PBE0 run on wurtzite OZn (space group P6_3mc), copper atom occupying a zinc lattice site neighboring a vacant oxygen site (Cu_{Zn}–Va_{O}) finished: E(+1/+2) - E_VBM = 1.96 eV, E(-1/+1) - E_VBM = 2.31 eV
r²SCAN with HSE06 band edges run on GaLu5S9 (space group P-1), vacant lutetium site (Va_{Lu}), site 2i at 0.25 0.49 0.01 (remark: further charges may be stable) finished: E(-2/+1) - E_VBM = 0.94 eV, E_CBM - E(-2/+1) = 1.82 eV, E(-3/-2) - E_VBM = 1.16 eV, E_CBM - E(-3/-2) = 1.59 eV
hybrid DFT (HSE06) run on As4Be2GeSi (space group I-4), phosphorus atom occupying a silicon lattice site (P_{Si}) finished: E(0/+1) - E_VBM = 1.22 eV, E_CBM - E(0/+1) = 0.03 eV
PBE0 run on ordered Hf0.5Zr0.5O2 (space group Pc), aluminum atom occupying a zirconium lattice site neighboring a fluorine atom occupying an oxygen lattice site (Al_{Zr}–F_{O}), an ordered alloy finished: E(0/+1) - E_VBM = 1.03 eV, E(-1/0) - E_VBM = 5.80 eV
r²SCAN with HSE06 band edges run on N2OSrW (space group P1), niobium atom occupying a tungsten lattice site (Nb_{W}), site 1a at 0.64 0.62 0.11 finished: E(-1/0) - E_VBM = 0.01 eV, E_CBM - E(-1/0) = 1.40 eV
hybrid DFT (HSE06) run on 4H-CSi, titanium atom occupying a silicon lattice site neighboring a vacant silicon site (Ti_{Si}–Va_{Si}) (remark: Ti_Si–v_Si(-1) can rearrange into a lower defect; Ti_Si–v_Si can rearrange into a lower defect) finished: E(-2/-1) - E_VBM = 2.15 eV, E_CBM - E(-2/-1) = 0.99 eV
DD-RSH-CAM run on HoAsO4 (space group I41/amd), Mo on As's site (remark: 4f levels left out) finished: E(0/+1) - E_VBM = 5.08 eV, E_CBM - E(0/+1) = 3.04 eV
hybrid DFT (HSE06) run on Cu2MgSSe3Si (space group Cm), cobalt atom occupying a magnesium lattice site (Co_{Mg}) finished: E(-1/0) - E_VBM = 1.67 eV, E_CBM - E(-1/0) = 0.55 eV